Simulation summary

| Formula | Symmetry | Functional | Result |
|---|---|---|---|
| SrAlSi₅O₂N₇ | P1 | r2SCAN | conduction-band effective mass at 10° from [011] 0.44 m0; conduction-band effective mass at 15° from [11̄1] 0.46 m0; CB effective mass m_e* at 22° from the a* direction 0.54 m0 |
| TaCoNiIr | Pmmm | r2SCAN | E_form -0.41 eV per atom |